Simulation summary

Ti₂MoRu in Fm3̄m was studied in PBEsol, where its lowest zone-centre optic mode frequency (negative when imaginary) equals 183.3 1/cm.